Simulation summary

calcium lanthanum phosphide (Ca3LaP3) [#198] by r²SCAN shifted to the HSE06 gap → refractive index n (λ → ∞) 3.01, high-frequency dielectric constant 9.04, RI at 589 nm 3.78, lowest photon energy with direct absorption coefficient α_dir ≥ 1 μm⁻¹ 1.90 eV, calculated absorption onset energy minus bandgap 0.02 eV, lowest photon energy with direct absorption coefficient α_dir ≥ 10 μm⁻¹ 2.32 eV